Calculated properties

We ran RPBE + Boltzmann transport with electron-phonon scattering on CuTi2 (I4/mmm, #139) (remark: the same calculation in r2SCAN missed its lab check) and found that its phonon-limited resistivity at 295 K (along a) is 25.8 μΩ cm, its phonon-limited resistivity at 295 K (along c) is 25.5 μΩ cm, its phonon-limited resistivity at 295 K (from the conductivity's mean over directions) is 25.7 μΩ cm and its electron mean free path at 295 K, as ρλ over the phonon-limited resistivity is 6.57 nm.

When a surface Si atom (bonded to 4 Ni and Si, and to C of the adsorbate; 0.1 Å above the adsorbate-free surface's top heavy atom) beside reacted CF2 (split into CF (on Ni and Si) and F (on Si)) on clean NiSi(010) (Pnma setting, b the shortest axis) (coverage 0.89 per nm²) is calculated with r2SCAN+rVV10 (remark: the thin slab distorts; the surface is metastable, as it has a lower form; other products may be lower), the shortest bond length Si-Ni is 2.32 Å, the longest bond length Si-Ni is 2.41 Å, the bond length Si-Si is 2.55 Å and the bond length Si-C (to the adsorbate) is 1.91 Å.

When a vacancy of O next to a vacancy of O in HfO2 (Pca21) (charge -1, spin 1/2, on the O site with 4 Hf at a mean 2.18 Å and the O site with 4 Hf at a mean 2.18 Å, about C1 symmetry, nucleus: Hf with 6 O at 2.09 to 2.33 Å, 3.39 Å from the atom with the most spin) is calculated with PBEsol on HSE06 geometries (remark: hardly checked against measurements for such a metal; this charge is never the stable one; the electron may be partly the host's own; the orbital term is left out, and may be large; the isotropic part lacks core polarization), the isotropic ¹⁷⁷Hf hyperfine coupling a is -9.90 MHz and the axial ¹⁷⁷Hf hyperfine coupling b (A∥ = a + 2b) is -1.98 MHz.

When Ti_{i} in MgO (Fm-3m, #225) is calculated with HSE06 (remark: a lower state may be missing; a further charge may be stable; this method missed its lab check), the lowest stable charge is 0.00 e.

We ran HSE06 on monoclinic (P21/c) ZrO2 with Al on 3.12% of the cation sites and Ta on 3.12% of the cation sites (stress-free, one quasi-random Zr30AlTaO64 cell) (remark: not checked against measurements) and found that its shortest edge of the pseudocubic cell is 5.133 Å, its middle edge of the pseudocubic cell is 5.168 Å and its longest edge of the pseudocubic cell is 5.322 Å.

We ran HSE06-D3(BJ)//r2SCAN+rVV10 on the reaction GeH2* → GeH* + H* (decomposition of an adsorbed fragment; the group's H moves to a surface Ge atom that is bonded to its site) bridging neighbouring atoms of two dimers in one row (Si and Si) on otherwise clean Si0.5Ge0.5(001)-(2×1) strained to the Si lattice constant (−2.0%) (2.36 nm² cell) (remark: not checked against measurements; one random arrangement of the alloy) and found that its reaction energy (to the product, at the best site found) is -0.37 eV.

When a substrate-free HfO2 film with a thickness of 6 cation layers, cut parallel to the (001) plane of the polar Pca21 crystal (polar axis c, 1×2 cell, with 2 × (OH⁻ added on the positive face and H⁺ added on the negative face), doped with 1 Ce for Hf per 52 Å² cell, dopants in the outermost cation layer at the polarization's negative face) is calculated with PBEsol on r2SCAN+rVV10 geometries (remark: not checked against measurements; sensitive to the arrangement of H), the change on doping in the vacuum-level step (polarization's positive face minus polarization's negative face) is -0.53 eV.

When one Zr atom on suspended single-layer 1H-MoS2 with two adjacent S2 double vacancies, each an empty column is calculated with RPBE on r2SCAN+rVV10 geometries (remark: the same calculation in r2SCAN+rVV10 missed its lab check; a lower state that displaces an atom of the sheet isn't counted), the binding energy (at its deepest site, against the free atom, positive if bound) is 6.07 eV and the energy relative to an adatom on the pristine sheet (at its deepest site) is -3.55 eV.